First-principles data

[r²SCAN] BaGa4Sb2O12 in I4/m, at 300 K: cubic anharmonicity of the forces at classical thermal amplitudes as a percentage of the harmonic term = 13, percentage share of four-phonon interactions in the scattering of heat-conducting phonons = 7, tunnelling contribution as a percentage of thermal conductivity = 10
[r²SCAN] BaSn2 in P-3m1: average phonon frequency = 95 cm-1, Debye temperature ΘD based on the mean phonon frequency ⟨ω⟩ = 182 K, maximum phonon gap width Δω_max = 16 cm-1, zero-point energy (ZPE) = 17.6 meV per atom, isochoric specific heat capacity (298 K) = 0.196 J/(g K)
[r²SCAN] Mg4P6N12Te in I-43m: electron polaron coupling constant α = 1.09, electron polaron binding energy = 101 meV, electron polaron mass = 0.53 m0, hole Fröhlich parameter αh = 2.32, E_bind of the hole polaron = 218 meV, polaron effective mass mp* (holes) = 3.3 m0
[r²SCAN] SrCaF2 in R-3m: average on-site force constant of Sr = 87 N/m, average on-site force constant of Ca = 72 N/m, average on-site force constant of F = 62 N/m
[r2SCAN with spin–orbit coupling] RbLaO2 in R-3m, holes: Seebeck coefficient at room temperature and a carrier concentration of 1e+18 cm⁻³ = 686 uV/K, Seebeck coefficient at room temperature and a carrier concentration of 1e+19 cm⁻³ = 488 uV/K, Seebeck coefficient at room temperature and a carrier concentration of 1e+20 cm⁻³ = 298 uV/K, Seebeck coefficient at room temperature and a carrier concentration of 1e+21 cm⁻³ = 148 uV/K
[r2SCAN with spin–orbit coupling] Cd4ZnO5 in I4 (remark: The undoped crystal's own electrons and holes change the coefficient by 10 μV/K or more up to 10¹⁹ per cm³ at 300 K, up to 10²⁰ at 600 K and up to 10²⁰ at 900 K, and the second set's often at heavier doping and lower temperature too. Those values, of which some even have their sign reversed, hang on the gap, and on giving electrons and holes the same relaxation time. r2SCAN usually makes a gap too narrow. HSE06 gives these bands a gap of 1.05 eV): undoped conductivity σ divided by scattering time τ at room temperature = 0.072 ×10¹⁸ per Ω m s, undoped conductivity σ divided by scattering time τ at 600 K = 1.3 ×10¹⁸ per Ω m s, undoped conductivity σ divided by scattering time τ at 900 K = 3.9 ×10¹⁸ per Ω m s
[r²SCAN] RbB3O5 in P212121 (remark: signs depend on the cell's orientation): piezoelectric polarisation per unit strain, e14 = 0.33 C/m2, piezoelectric polarisation per unit strain, e25 = 0.05 C/m2, piezoelectric polarisation per unit strain, e36 = 0.05 C/m2
[r2SCAN+rVV10] Ag2HgSiTe3Se in Cm (remark: without LO-TO splitting): highest-frequency Γ mode without LO–TO splitting = 411 cm-1